DFT results

crystal	space group	method	result
EuRuRhGe2	No. 119	DFT (r2SCAN)	n(Rh 4d) per atom summed over filled states 8.3; normalized first moment of the occupied Rh 4d projected density of states about EF -2.81 eV; n(Ge 4s) per atom summed over filled states 1.3; normalized first moment of the occupied Ge 4s projected density of states about EF -9.23 eV; n(Ge 4p) per atom summed over filled states 2.7; normalized first moment of the occupied Ge 4p projected density of states about EF -3.42 eV
Si3PH9	No. 14	r2SCAN+rVV10	formation energy per atom 0.0 eV/atom
C30H22N8O2	No. 2	r2SCAN+rVV10	bulk elastic modulus 14 GPa
Ta3SeCl7	No. 156	r2SCAN+rVV10	calculated band gap Eg 1.0 eV